DFT results

Within DFT-r2SCAN, NaCl-type DySe is found to have a real part of the dielectric function at 633 nm of -6.1 and an imaginary part of the dielectric function at 633 nm of 2.0.